La-substituted Al site in an a-Al₂O₃ stack with Mo(110) electrodes on both sides and 6.2 more O per square nanometre, in a-Al₂O₃, 5.5 Å from the outermost atomic plane of the electrode at interface 1, coordinated by 5 O, 8.9×10¹³ cm⁻² by LAK (remark: one site in one model; the defect moves or rebonds away from this site; includes a wider rearrangement of the stack; not checked against measurements) → formation energy at the electrode's Fermi level (against double hcp La and fcc Al) -0.39 eV
the reaction CCHC(CC)CHCHCC* → CCHCCHCHCC* + C2* on Ru(0001) precovered with 7.9 O per nm², 1.02 nm² cell by rev-vdW-DF2 (remark: not checked against measurements; the layer rearranges into a higher form than its reference, and a lower one may exist) → reaction energy with each species adsorbed separately 0.74 eV
a-Al₂O₃ with an OH site density of 7.2 sites/nm², reaction O-H* + GaMe3 → O-GaMe2* + CH4 (GaMe3 = trimethylgallium) at a full inhibitor layer of aniline (bound by aniline + OH* → C6H6N* + H2O; 4.5 per nm²), less one molecule per cell,, 1.11 nm² supercell by rev-vdW-DF2//r2SCAN+rVV10 (remark: not checked against measurements; a higher saddle may lie on the way; one patch of a glass that a learned potential made; the slab has a lower form) → E_TS − E(separated reactants) 0.51 eV, energy barrier with respect to the adsorbed state 1.28 eV, ΔE_TS, inhibited minus uninhibited surface, each at its best site 1.18 eV
gas-phase reaction SiH2Me2 + NH3 → SiHMe2(NH2) + H2 by ωB97M-V//PBE0-D3(BJ) → reaction enthalpy change, ΔH_rxn (298 K) -43.4 kJ mol⁻¹, ΔG_rxn at 298 K and 1 bar -37 kJ mol⁻¹, ΔG_rxn at 500 K and 1 bar -34 kJ mol⁻¹, ΔG_rxn at 700 K and 1 bar -32 kJ mol⁻¹
amorphous InGaZnO4 of low density (5.53 g/cm³), O atom (bonded to 1 In, 1 Ga and 2 Zn; 2.88 Å from the defect) at an O vacancy holding one H (charge -1; as H on metal; the missing O was bonded to 2 In and 1 Ga; nearest metals In at 1.4 Å, In at 2.1 Å, Ga at 2.7 Å, Ga at 3.2 Å and Zn at 3.2 Å) by HSE06 on r2SCAN geometries (remark: such values missed their lab check; a learned potential made the glass; it may ionize in a larger cell; metals trap two of the electrons, and in HSE06 such forms are almost never as stable as charge +1) → ¹⁷O NMR quadrupolar coupling parameter C_Q -2.20 MHz
gaseous SiH2(NHtBu), name: (tert-butylamido)dihydridosilicon by binary-encounter-Bethe (BEB) theory on Hartree-Fock orbitals with an ωB97M-V threshold (remark: not checked against measurements) → electron-impact TICS at 50 eV 15.8 Å², electron-impact TICS at 70 eV 16.7 Å², electron-impact TICS at 100 eV 16.1 Å², electron-impact TICS at 200 eV 12.6 Å², electron-impact TICS at 500 eV 7.31 Å², electron-impact TICS at 1000 eV 4.41 Å²
aqueous conversion of [Fe(C3H3O4)(H2O)5]²⁺ (octahedral, sextet, ligand bound by 1 carboxyl O, protonated at carboxyl O) to [Fe(C3H3O4)(H2O)4]²⁺ (octahedral, sextet, ligand bound by 2 carboxyl O, protonated at carboxyl O), balanced by liquid water; ligand, in any protonation state: malonate by ωB97M-V/SMD//B3LYP-D4 with 12 explicit outer waters and a learned potential's vibrations (remark: not checked against measurements; unsure by about 10 kJ/mol) → standard Gibbs energy change at 25 °C 6.0 kJ mol⁻¹
2H-MoS2 (P63/mmc), In on Mo's site by DD-RSH-CAM (remark: a lower state may be missing; this method missed its lab check) → most positive stable charge state 0.00 e
amorphous indium zinc oxide with an atomic In:Zn ratio of 1:1, Zn atom (bonded to 5 O; 2.58 Å from the defect) at interstitial H (charge -1; as a hydroxyl; nearest metals Zn at 2.5 Å, Zn at 2.5 Å, Zn at 2.6 Å, In at 2.6 Å and In at 2.6 Å) by r2SCAN (remark: not checked against measurements; a learned potential made the glass; metals trap two of the electrons, and in HSE06 such forms are almost never as stable as charge +1; without the cell's charged background, about 0.2 eV higher per unit of positive charge; with the core hole its sign may differ) → Zn 1s binding energy shift in the initial-state approximation, relative to the Zn mean in the pristine film -0.48 eV, initial-state Zn 1s core-level shift (CLS) from the same atom's binding energy in the pristine structure 0.17 eV
CHCHCHCHC(a) → CHCHCHC(a) + CH(a) on the rhodium (111) surface by rev-vdW-DF2 (remark: not checked against measurements) → reaction energy with each species adsorbed separately 0.06 eV
free pair of neutral ruthenium and rhenium atoms, most stable electronic state found within the spin-unrestricted approach by scalar-relativistic r2SCAN → ⟨S²⟩ at 0.8 Å 4.21, ⟨S²⟩ at 0.9 Å 3.91, ⟨S²⟩ at 1 Å 3.85, ⟨S²⟩ at 1.1 Å 3.76, ⟨S²⟩ at 1.2 Å 3.76, ⟨S²⟩ at 1.3 Å 3.76
tantalum metal (#229), one fluorine atom captured by a single vacancy, exposed to F₂ gas at 1 bar, equilibrium vacancy population, compound formation suppressed by PBEsol on rescaled r2SCAN geometries (remark: not checked against measurements) → log₁₀ c_eq (dissolved F atoms per host atom, T = 800 °C) -2.2
gaseous FeF2(CO)4, name: tetracarbonyldifluoroiron by ωB97M-V//ωB97X-D3(BJ) (remark: not checked against measurements; far from the other functionals; a ground state's spin is unsure) → vertical electron affinity 0.80 eV, adiabatic electron affinity (anion optimises to a rearranged structure) 1.96 eV
gaseous TiF2, name: titanium difluoride by r2SCAN-D4//ωB97X-D3(BJ) (remark: the singlet is spin-contaminated, so the true gap is probably about twice this) → singlet–triplet splitting ΔE_ST (singlet minus triplet, no ZPE) 0.42 eV
OH-terminated α-cristobalite SiO₂(101) bearing 4.9 single Si–OH groups per square nanometer, C atom (in a molecule with no bond to the surface; bonded to H, 2 C and Ru; C-C 1.44 to 1.52 Å, C-Ru 2.16 Å; one of 4 alike) of intact adsorbed (benzene)(1,3-cyclohexadiene)ruthenium, surface coverage 0.61 nm⁻² by r2SCAN on r2SCAN+rVV10 geometries → Bader effective charge of carbon in the ground state -0.09 e, Bader charge on core-ionised C, counting the hole's positive charge -1.13 e, Bader electrons gained by the adsorbate upon core-hole creation (overestimates the charge transfer) 0.06, difference between the highest and lowest initial-state C 1s shifts of like atoms 0.38 eV
F-doped silicon oxide (SiOF) with 7 at.% F (amorphous Si₃₆F₈O₆₈ model), reaction Si-O + H2 → Si-H + H-O of one molecule with one Si-O bond, for a single 1.62 Å bond selected for its low transition-state energy, attacked Si coordinated by 1 F and 3 O, leaving O by 2 Si, Si–O–Si angle 135° by r2SCAN on r2SCAN+rVV10 geometries (remark: barely checked against measurements; the glass is a bond-switching model; probably about 0.2 eV too low, to judge by coupled cluster on molecules) → TS energy (relative to the isolated molecule and bare glass) 2.41 eV, transition-state energy above the molecule's lowest state beside the bond 2.44 eV
beryllium- and germanium-codoped wurtzite AlN, with 8.33% and 8.33% of cation sites occupied, respectively, stress-free, Al₄₀Be₄Ge₄N₄₈ SQS supercell, one configuration by PBEsol → static dielectric tensor component ε_11 = ε_22 at constant strain (3 ∥ c) 8.74, c-axis static dielectric constant, strain-clamped 10.40
wurtzite AlN with Ca on 16.7% of the cation sites and Zr on 16.7% of the cation sites, (0001) film at -1% biaxial strain, one quasi-random Al32Ca8Zr8N48 cell by r2SCAN+rVV10 → (Z*_11 + Z*_22)/2 of Al, mean, with axis 3 along c 2.63 e, mean c-axis Born effective charge of Al 2.73 e, (Z*_11 + Z*_22)/2 of Ca, mean, with axis 3 along c 2.20 e, mean c-axis Born effective charge of Ca 2.24 e, (Z*_11 + Z*_22)/2 of Zr, mean, with axis 3 along c 3.80 e, mean c-axis Born effective charge of Zr 3.99 e
Mo(110), with half a layer of O in threefold hollows (2×1), C atom (in CHO2; bonded to H and 2 O) of reacted HCOOH (split into CHO2 (on Mo) and H (on O)), coverage 0.89 per nm² by r2SCAN+rVV10 (remark: other products may be lower) → r(C-H) 1.10 Å, C-O bond length (min) 1.25 Å, distance from C to its farthest bonded O neighbor 1.27 Å, height along the surface normal, measured from the adsorbate-free slab's topmost heavy atom 1.5 Å
magnesium- and niobium-codoped wurtzite GaN, with 4.17% and 2.08% of cation sites occupied, respectively, stress-free, Ga₄₅Mg₂NbN₄₈ SQS supercell, one configuration by r2SCAN+rVV10 → volume per cation site 22.85 Å³, axial ratio 1.624, internal parameter u averaged over the cell 0.3774
Si-terminated fluorite NiSi2(111) / 7 atomic planes of N-terminated rock-salt TaN(111) / Si-terminated fluorite NiSi2(111) junction, layers named in order from the bottom, domain matching 3:4:3 in surface cells, strain within 3%, close-packed rows offset in azimuth by 30° then 30° relative to the preceding layer, two leads crystallographically aligned by r2SCAN (remark: an idealized interface) → area-normalized net Bader charge of the bottom NiSi₂ slab 7.6 e/nm², Bader charge per area on the TaN (positive = electron deficit) -15.1 e/nm², net Bader charge per area σ_Bader of the upper NiSi₂ 7.6 e/nm²
amorphous mixed oxide of indium, gallium and zinc in the atomic proportions 1:1:2, Zn atom (bonded to 4 O at 1.92 to 2.05 Å), defect-free, melt-quenched sample 5 by LAK on r2SCAN geometries (remark: such values missed their lab check; a learned potential made the glass) → ⁶⁷Zn C_Q -20.5 MHz
amorphous HfO₂ surface bearing 6.7 OH groups per nm², reaction O-H* + O-Hf(NEtMe)3* → (O)2Hf(NEtMe)2* + HNEtMe (later ligand exchange; following O-H* + Hf(NEtMe)4 → O-Hf(NEtMe)3* + HNEtMe; the grafted Hf is bonded to two O and one OH of the surface), 1.19 nm² surface cell by r2SCAN+rVV10 (remark: not checked against measurements; one patch of a glass that a learned potential made; other bonds change too) → reaction energy ΔE_r to the isolated products 1.01 eV, desorption energy of the gaseous product 1.16 eV
gaseous WO(NH2), name: amidooxotungsten by PBE0-D3(BJ)//ωB97X-D3(BJ) (remark: the doublet is spin-contaminated, so the true gap may differ much) → doublet-state electronic energy with respect to the quartet state 0.37 eV
in-layer Se interstitial defect in free-standing ML 1T-PtSe₂ by HSE06 (remark: the same atoms are lower as another defect; such values missed their lab check) → (+2/+1) thermodynamic transition level above the valence band edge -0.51 eV, (+2/+1) thermodynamic transition level below the conduction band edge 2.49 eV, defect level ε(+2/+1) with respect to the vacuum level -6.64 eV, (+1/0) thermodynamic transition level above the valence band edge 0.38 eV, (+1/0) thermodynamic transition level below the conduction band edge 1.60 eV, defect level ε(+1/0) with respect to the vacuum level -5.75 eV
AlN(10-10) with one OH on each surface Al atom and one H on each surface N atom, surface O atom (bonded to H and Al; accepting an H bond from N; level with the surface's top heavy atom; one of 6 alike) by HSE06 ΔSCF on r2SCAN+rVV10 geometries (remark: its lab check passed, but had no case like this; the surface is metastable, as it has a lower form) → oxygen 1s ionisation energy referred to the vacuum level and calibrated against one measured line 536.41 eV
NO adlayer on the Al-terminated Al₃Ti(110) surface, surface cell area 1.4 nm² by optB88-vdW//rev-vdW-DF2 (remark: not checked against measurements; the surface itself rearranges; at best metastable in rev-vdW-DF2) → ΔE_ads per adsorbate (mean, 2.9 nm^-2, negative = exothermic) -3.16 eV, ΔE_ads per adsorbate (mean, 5.7 nm^-2, negative = exothermic) -2.86 eV
Ti(NH₂)Br* fragmentation step giving TiBr* + NH₂* on a TiN(100) slab with an N/Ti mixed termination by r2SCAN+rVV10//rev-vdW-DF2 (remark: this method puts whole depositions too far uphill) → reaction energy with each species adsorbed separately 1.84 eV
gas-phase reaction BiH3 + H2O → BiH2(OH) + H2 by transition-state theory on PBE0-D3(BJ) (remark: not checked against measurements; the barrier from the reactants' complex may be much higher) → log10 of the pseudo-first-order rate constant in s⁻¹ at 100 Pa of co-reactant and 200 °C -12.9, log10 of the pseudo-first-order rate constant in s⁻¹ at 100 Pa of co-reactant and 300 °C -10.0, log10 of the pseudo-first-order rate constant in s⁻¹ at 100 Pa of co-reactant and 400 °C -8.0
nickel monotelluride (#166), r2SCAN-relaxed structure by r2SCAN (remark: without dispersion, so weakly bound layers or chains may lie too far apart) → G/A (ballistic) across (0001) 0.492 ×10¹⁵ S/m², G/A (ballistic) across (10-10) 0.693 ×10¹⁵ S/m², G/A (ballistic) across (11-20) 0.681 ×10¹⁵ S/m², G/A (ballistic) across (10-11) 0.684 ×10¹⁵ S/m²
gas-phase dissociative ionization e⁻ + InF3(thf) → InF3 + THF⁺ + 2 e⁻, thf: tetrahydrofuran by r2SCAN-D4//ωB97X-D3(BJ) (remark: not checked against measurements) → 0 K thermochemical threshold energy 10.25 eV
hydroxylated wurtzite ZnO(0001), with 5.6 bridging OH per nm², HfCl4 adsorbed, 1.08 nm² cell by HSE06-D3(BJ)//r2SCAN+rVV10 (remark: not checked against measurements; includes a rearrangement of the surface; the polar slab has an unscreened field) → non-dissociative adsorption energy (negative if bound) -4.12 eV